Computed values

According to DFT (r2SCAN), ordered Sr0.5Ca0.5AuGa (#164) ([0001] axis strained by -3%, remaining dimensions unchanged) (remark: doubtful: the k-mesh, or the interpolation on it, may be too coarse) has a density of states within about 0.2 eV of the Fermi energy of 0.517 states/eV per atom.

According to DFT (LDA), CdAs2 (#98) (+1% (110) biaxial strain) has a computed VBM–CBM gap of 0.18 eV. When unstrained CdAs2 (tetragonal, I4122) is measured, the band gap is 1.0 eV.

According to OFR2, Cu4In3Sn3 (#156) has a reflectance at 589 nm of 80.41 %, a refractive index at 589 nm of 1.990, an imaginary part of the refractive index at 589 nm of 5.629, a refractive index at 193 nm of 0.603 and an imaginary part of the refractive index at 193 nm of 1.947.

According to DFT-PBEsol, Ca3PSb (Pmmn) has a computed smallest valence-to-conduction band gap at the same k-point of 0.685 eV.